Simulation summary

1. cubic GaSc3O6 (#206), carriers: electrons: HSE06 hybrid DFT HSE06 conduction-band effective mass in the light-mass direction 0.47 mₑ, me* (HSE06, heaviest direction) 0.47 mₑ, assured m*_DOS,e (HSE06) 0.46 mₑ, electron Fermi-surface complexity factor calculated with the HSE06 hybrid functional 1, assured electron complexity factor (HSE06) 1, minimum vertical separation between the two lowest conduction bands near the CBM (HSE06) 1.33 eV
2. Ruddlesden–Popper Ti2Sr3O7, carriers: electrons: HSE06 hybrid DFT HSE06 conduction-band effective mass in the light-mass direction 0.42 mₑ, assured m*_DOS,e (HSE06) 1.41 mₑ, electron Fermi-surface complexity factor calculated with the HSE06 hybrid functional 3.4, assured electron complexity factor (HSE06) 3.4, minimum vertical separation between the two lowest conduction bands near the CBM (HSE06) 0.07 eV, HSE06 minimum same-k energy spacing from the lowest conduction band to the next near the conduction band minimum (up to 5 eV) 0.07 eV
3. Cu2MgSnTe4 (I-42m), carriers: electrons: HSE06 hybrid DFT HSE06 conduction-band effective mass in the light-mass direction 0.19 mₑ, me* (HSE06, heaviest direction) 0.19 mₑ, assured m*_DOS,e (HSE06) 0.13 mₑ, electron Fermi-surface complexity factor calculated with the HSE06 hybrid functional 1, assured electron complexity factor (HSE06) 0.9, minimum vertical separation between the two lowest conduction bands near the CBM (HSE06) 1.23 eV
4. rhombohedral InZnAsTe (#160), carriers: electrons: HSE06 hybrid DFT HSE06 conduction-band effective mass in the light-mass direction 0.06 mₑ, me* (HSE06, heaviest direction) 0.08 mₑ, assured m*_DOS,e (HSE06) 0.06 mₑ, electron Fermi-surface complexity factor calculated with the HSE06 hybrid functional 0.9, assured electron complexity factor (HSE06) 0.9, minimum vertical separation between the two lowest conduction bands near the CBM (HSE06) 1.47 eV